amorphous SiO2 at a free-OH density of 1.4 nm⁻², ligand transfer O* + SOCl2 → O-SOCl* + Cl*, which hands Cl to a top Si atom (originally bonded to 4 O), 1.45 nm² cell; r2SCAN+rVV10 (remark: one patch of a glass that a learned potential made; the site is in a strained three-membered ring; the surface is metastable, as it has a lower form); zero-point correction to the activation barrier (from the adsorbed state): -0.02 eV; zero-point correction to the transition-state energy (relative to the separated reactants): 0.02 eV; zero-point correction to the adsorption energy before reaction: 0.05 eV; zero-point correction to the reaction energy (from the separated reactants to the product): 0.05 eV
biaxially strained (+1.5%) clean Si(001)-(2×1), reaction BH3(g) → BH2* + H* (dissociative adsorption) at the two atoms of one dimer (bare Si and bare Si), 2.44 nm² cell; r2SCAN+rVV10; zero-point correction to the activation barrier (from the adsorbed state): -0.05 eV; zero-point correction to the transition-state energy (relative to the separated reactants): 0.06 eV; zero-point correction to the adsorption energy before reaction: 0.11 eV; zero-point correction to the reaction energy (from the separated reactants to the product): 0.07 eV
hydrogen-passivated (2×1) reconstruction of the silicon (001) surface, outside the reaction site, reaction CH3* + H* → CH4(g) (recombinative desorption) at facing atoms of two dimer rows (Ge-CH3 and Ge-H), 2.36 nm² cell; r2SCAN+rVV10; zero-point correction to the activation barrier (from the start of the path): -0.07 eV
OH-terminated α-Al2O3(0001) with a bridging-OH coverage of 15.3 per nm², reaction O-H* + O-GaEt2* → (O)2GaEt* + C2H6 (later ligand exchange; following O-H* + GaEt3 → O-GaEt2* + C2H6; the grafted Ga is bonded to one O and one OH of the surface), 1.37 nm² cell; r2SCAN+rVV10; zero-point correction to the activation barrier: -0.12 eV; zero-point correction to the reaction energy (to the separated products): 0.00 eV